Relaxed structures from a DFT study of the etch step (*Ge)(*Si)(*SiF)SiF + F(g) → (*Si)(*SiF)SiF2 + *Ge• (F• breaking the Si-Ge back bond, from the Si side; Ge in place of one of the site's Si neighbours) on Si(100)-(2×1), with one F on each dimer atom

They can include metastable forms and reference structures, such as a clean host or a free molecule. Learned potentials proposed many of the starting structures, and made any amorphous part.

A slab (F9GeH16Si55, net moment 1 μB), relaxed in r2SCAN+rVV10 with the first 32 atoms held:
81
Lattice="10.8715 0 0 0 10.8715 0 0 0 25" pbc="T T F"
H 0.806 0.806 6.004
H 6.24 0.804 6
H 1.912 1.912 6.004
H 7.35 1.914 6
H 3.523 3.523 6.004
H 8.958 3.522 6
H 4.63 4.63 6.004
H 10.068 4.632 6
H 0.804 6.24 6
H 6.241 6.241 6.004
H 7.348 7.348 6.004
H 1.914 7.35 6
H 3.522 8.958 6
H 8.959 8.959 6.004
H 4.632 10.068 6
H 10.066 10.066 6.004
Si 0 0 6.927
Si 5.436 0 6.927
Si 2.718 2.718 6.927
Si 8.154 2.718 6.927
Si 0 5.436 6.927
Si 5.436 5.436 6.927
Si 2.718 8.154 6.927
Si 8.154 8.154 6.927
Si 4.077 1.359 8.286
Si 9.513 1.359 8.286
Si 1.359 4.077 8.286
Si 6.795 4.077 8.286
Si 4.077 6.795 8.286
Si 9.513 6.795 8.286
Si 1.359 9.513 8.286
Si 6.795 9.513 8.286
Si 8.134 0.024 9.643
Si 5.459 2.704 9.64
Si 10.857 2.736 9.642
Si 8.158 5.423 9.639
Si 2.699 5.457 9.644
Si 0.024 8.139 9.638
Si 5.416 8.169 9.648
Si 2.743 10.837 9.647
Si 1.368 1.355 10.925
Si 4.091 4.089 10.929
Si 6.782 6.79 10.95
Si 9.523 9.521 10.924
Si 9.5 4.077 11.046
Si 6.794 1.368 11.068
Si 1.359 6.801 11.066
Si 4.072 9.488 11.09
Si 2.742 2.722 12.236
Si 8.157 8.166 12.242
Si 0.012 0.004 12.261
Si 5.426 5.431 12.299
Si 10.828 5.47 12.422
Si 5.429 0.007 12.45
Si 8.165 2.725 12.459
Si 2.711 8.121 12.505
Si 9.578 1.308 13.726
Si 4.008 1.416 13.715
Ge 1.35 3.998 13.666
Si 6.763 4.133 13.745
Si 9.443 6.868 13.723
Si 6.867 9.485 13.693
Si 1.301 9.567 13.741
Si 4.132 6.709 13.804
Si 2.217 0.5 14.943
Si 7.648 5.966 14.948
Si 5.962 7.711 14.92
Si 10.358 8.665 14.935
Si 8.654 10.381 14.927
Si 0.5 2.198 14.968
Si 5.048 3.091 14.987
Si 3.815 5.075 15.522
F 2.414 4.989 16.277
F 2.638 0.111 16.438
F 5.607 2.478 16.359
F 8.063 5.585 16.444
F 5.594 8.222 16.39
F 10.744 8.27 16.438
F 8.251 10.772 16.425
F 0.099 2.59 16.463
F 4.799 5.596 16.679
